Simulation summary

rhombohedral Y<sub>2</sub>Re<sub>3</sub>In (No. 166), gap: HSE06, wavelength: 352, period: 96, width: 29, height: 145 by r2SCAN, with independent particles -> index of refraction of the film at 352 nm 2.81, 352 nm k value of the film 2.71